Calculated properties

| Crystal | Symmetry | Functional | Calculated Eg [eV] |
|---|---|---|---|
| ZnNaN | F-43m, #216 | GGA-PBEsol | 0.0 |